DFT results

Calculations on Bi7Br8Rh(012) in P2_1/c with r2SCAN+rVV10 yield a surface energy of 0.2 J/m2.
Calculations on Cu5S4(0001) in P6_3/mmc with r2SCAN yield a surface energy of 0.2 J/m2.
Calculations on La3Tb(001) in I4/mmm with r2SCAN yield a surface energy of 0.8 J/m2.
With r2SCAN, we obtain for As4Ge2HgZn(101) in I-4 a surface energy of 0.6 J/m2.
With PBEsol, we obtain for Hf4N5Zr(100) in I4/m a surface energy of 2.2 J/m2.
With r2SCAN+rVV10, we obtain for the (1-10) surface of Cu2ZnSnTeSe3 in P1 (remark: may be polar) a surface energy of 0.6 J/m2.
Calculations on GeSe2Sn(012) in Pmc2_1 with r2SCAN+rVV10 yield a surface energy of 0.4 J/m2.
Calculations on wurtzite gallium(III) arsenide(21-30) with r2SCAN+rVV10 yield a surface energy of 0.8 J/m2. Measurements on GaAs (zinc-blende, F-43m) find a surface energy of 0.86 J/m² ((110) face).
Calculations on InY2(10-12) in P6_3/mmc with PBEsol yield a surface energy of 1.2 J/m2.
With r2SCAN, we obtain for Ge2O12Y5(11-1) in C2/m a surface energy of 1.0 J/m2.
Calculations on Cs2HgSiTe4(110) in I-42m with r2SCAN+rVV10 (remark: may be polar) yield a surface energy of 0.5 J/m2.
With r2SCAN+rVV10, we obtain for Se7Y4(001) in P-4b2 a surface energy of 0.6 J/m2.
Calculations on the (0001) surface of Nb2PtTe6 in P-31m with r2SCAN+rVV10 yield a surface energy of 0.2 J/m2.
With PBEsol, we obtain for Cr5W3(013) in Amm2 (spin polarization neglected) a surface energy of 3.7 J/m2.
With r2SCAN, we obtain for the (101) surface of AgCd2InSe4 in I-42m a surface energy of 0.4 J/m2.
With r2SCAN, we obtain for Th2Zn17-type Al2Fe15Sm2(01-12) a surface energy of 1.9 J/m2.